Calculated properties

We ran GGA-PBE on the (010) surface of ordered Sc0.5Ga0.5N (Pmmn, #59) (4.5-Å-thick slab) and found that its VBM depth below vacuum is 4.1 eV.